DFT results

Task: estimate the r²SCAN+rVV10 result for CsKGe2H6 (Pm).
Answer: hole mass (harmonic mean over directions) 1.111 m_e

Task: estimate the PBEsol+D3 result for CdZnGeSe4 (I-4) (-1.5% biaxial strain in the (001) plane) (remark: doubtful).
Answer: hole mass (harmonic mean over directions) 0.565 m_e